rubidium lithium lead bromide (RbLiPbBr<sub>4</sub>) (P2<sub>1</sub>/m) by r²SCAN shifted to the HSE06 gap + SOC => onset of direct absorption at 1 per μm 3.70 eV, theoretical onset above band gap 0.05 eV, onset of direct absorption at 10 per μm 3.75 eV, direct absorption at 589 nm 0.00 per μm, efficiency of an ideal solar cell 0.5 μm thick by direct absorption 0.5 %
yttrium silicide (YSi<sub>3</sub>) (Cmcm) by r2SCAN => resistivity times mean free path along worst axis 41.7 ×10⁻¹⁶ Ω m²